First-principles data

Calculations on the (100) surface of ThRu3C (space group Pm-3m) with BEEF-vdW, on RPBE's structures yield an E_ads(N) from BEEF-vdW of -1.20 eV.

Calculations on a (101) slab of orthorhombic NdNiAl (space group Pnma) with BEEF-vdW, on RPBE's structures yield an E_ads(N) from BEEF-vdW of -1.30 eV.